HSE06 hybrid DFT gives Ba2CoN2 (space group C2/m, no. 12) a net moment of 0.40 μB per atom.